Calculated properties

Compound  Case  Functional  Remark  Result
Ge dangling bond (backed by three O) with P in place of the Ge near the interface of GeO2 on Ge(001)  z = 3.6 Å into amorphous GeO2, with z = 0 at interface 2  r²SCAN  one site in one model; one charge is only metastable; the same calculation in HSE06 missed its lab check  transition level above valence band of Ge (+1/0) -0.91 eV
vacant O site near the junction of HfO2 with the (001) surface of Ge  a-HfO2, 0.4 Å from interface 1 = upper Ge(001) surface in contact with HfO2  HSE06  one site in one model; one charge is only metastable; a nearby site is lower; a lower state of another sort isn't counted; includes a wider rearrangement of the stack; a lower structure may be missing; a broken-symmetry spin state; this method missed its lab check  transition level above valence band of Ge (+2/0) -0.15 eV
germanium vacancy (V_Ge) in the vicinity of the Ge(001)-Al2O3 interface  Ge side of interface 1 (upper Ge(001) face adjoining Al2O3), depth 3.3 Å, site with 4 Ge neighbors  HISS  one site in one model; not converged with the cell's size; the same calculation in HSE06 missed its lab check  transition level above valence band of Ge (-2/-3) 0.89 eV